PBEsol gives SiC in P63mc, no. 186 (6H polytype, [2-1-10] uniaxial tension, all other stress components zero) (remark: not checked against measurements) a nominal tensile strain at the stress maximum of 30 %.
r2SCAN gives BeTe in F-43m, no. 216 (stretched along [110], otherwise unconstrained) (remark: not checked against measurements) a nominal tensile strain at the stress maximum of 25 %.
PBEsol gives AlSb in F-43m, no. 216 (stretched along [111], otherwise unconstrained) (remark: not checked against measurements) a nominal tensile strain at the stress maximum of 17.5 %.
r2SCAN predicts that TaSi2 in P6222 (C40 structure, in tension along [2-1-10], other stresses relaxed) (remark: not checked against measurements) has a nominal tensile strain at the stress maximum of 17.5 %.
PBEsol gives Ni3Sn4 in C2/m (Ni3Sn4-type structure, axes b < c < a, β = 105°, in tension along [001], other stresses relaxed) (remark: not checked against measurements) a nominal tensile strain at the stress maximum of 10 %.
r2SCAN gives SrF2 in Fm-3m, no. 225 (fluorite structure, uniaxial tension along [111], all other stress components relaxed) (remark: not checked against measurements) a nominal tensile strain at the stress maximum of 15 %.
rev-vdW-DF2 gives WS2 in P63/mmc, no. 194 (2H polytype, [2-1-10] uniaxial tension, all other stress components zero) (remark: not checked against measurements; the structure may change to another form before the highest stress) a nominal tensile strain at the stress maximum of 21.2 %.
PBEsol predicts that Pd in Fm-3m (in tension along [111], other stresses relaxed) (remark: not checked against measurements; in r2SCAN an instability sets in before the peak) has a nominal tensile strain at the stress maximum of 27.5 %.
RPBE gives GaSb in F-43m (in tension along [210], other stresses relaxed) (remark: not checked against measurements) a nominal tensile strain at the stress maximum of 25 %.
r2SCAN predicts that Al2MgO4 in Fd-3m, no. 227 (spinel, uniaxial-stress tension along [100]) (remark: not checked against measurements; in r2SCAN an instability sets in before the peak) has a nominal tensile strain at the stress maximum of 22.5 %.
PBEsol predicts that CdSe in F-43m, no. 216 (stretched along [110], otherwise unconstrained) (remark: not checked against measurements) has a nominal tensile strain at the stress maximum of 20 %.
r2SCAN gives HfSi2 in Cmcm, no. 63 (C49, cell axes c < a < b, [100] tensile loading with transverse stresses relaxed to zero) (remark: not checked against measurements; in r2SCAN an instability sets in before the peak) a nominal tensile strain at the stress maximum of 22.5 %.
PBEsol predicts that NbP in I41md, no. 109 (NbAs structure, under uniaxial tensile stress along [001]) (remark: not checked against measurements) has a nominal tensile strain at the stress maximum of 35 %.